* Mo(EtBz)2/CH3CH(CH3)OH thermal ALD process for Mo on Mo(110), doses: 10 Pa for 2 s then 100 Pa for 10 s, with 5 s purges, PhEt: ethylbenzene: a mean-field microkinetic model on optB88-vdW//rev-vdW-DF2 (worse than guessing on published processes) (remark: this model missed its lab check; the model has no sink for the precursor's carbon, so any that stays limits growth; no growth of Mo, with solid C favoured; that may be false, as this functional puts deposition too far uphill) net per-cycle Mo growth at 200 °C 0.00 atoms/nm², net per-cycle Mo growth at 300 °C 0.00 atoms/nm², net per-cycle Mo growth at 400 °C 0.00 atoms/nm²